Computed values

σ-Ni2P2O7, temperature: 500 / Boltzmann equation in r2SCAN+U (remark: without scattering by spins) / directionally averaged κ_L at 500 K (BTE, r2SCAN+U) 2.27 W/m-K / smallest principal value of the lattice thermal conductivity tensor at 500 K from the Boltzmann transport equation with r²SCAN+U 2.11 W/m-K / lattice thermal conductivity anisotropy κ_max/κ_min at 500 K (r2SCAN+U, BTE) 1.17